Computed values

crystal, space group, case, functional, result
Ag4Al3, Cm, "(010) surface, 7.4 Å film", r²SCAN+D3(BJ), WF 4.11 eV
orthorhombic Ge1 Ni2 Si1 Ta2(010) slab, Pmc21, 7.1 Å slab, DFT-r2SCAN, electronic DOS in a window of about ±0.2 eV centered on the Fermi energy 0.776 states/eV per atom
trigonal Al1 Ge2 Mg1 Y1(11-20) slab, P3m1, 6.4 Å slab, DFT-r2SCAN, electron affinity 4.23 eV
Pd3ZnIn2, P4/mmm, -, DFT-r2SCAN, unit-cell parameter a 3.186 Å; unit cell dimension c 9.620 Å; crystallographic density Dx 10.45 g/cm3; average nearest-neighbor distance ⟨dNN⟩ 2.743 Å; shortest nearest-neighbor distance 2.677 Å
tetragonal Cu8 P1, I4/mmm, -, DFT-PBEsol, E_f -0.01 eV/atom
TiTaMoRh, F-43m, -, r²SCAN+SOC, E_f -0.51 eV/atom
monoclinic Al6 As4 P1 Sb1, Cm, -, DFT-r2SCAN, E_f -0.57 eV/atom
C2 Ta1 V1, -, "thin film exposing the (100) face, t ≈ 13 Å, outermost V atoms replaced with W", HSEsol, electronic DOS in a window of about ±0.2 eV centered on the Fermi energy 0.349 states/eV per atom
AgCoF4, P2/m, "Ni substituting for Co, 1 in 4", DFT-PBEsol, net spin magnetization integrated over the cell 3 μ_B; maximum site-projected spin moment 2.910 μ_B
MgLaPd2Ge2, P-3m1, "(10-10) surface, 3.7 Å film", DFT-HSE06, WF 4.20 eV
rhombohedral caesium tribromide (CsBr3), R-3m, -, DFT-HSE06, cell volume per atom 40.2 A^3/atom
Sc5SbBi4, Immm, "neutral Cu interstitial, 30-atom cell", OFR2, electronic DOS in a window of about ±0.4 eV centered on the Fermi energy 0.233 states/eV per atom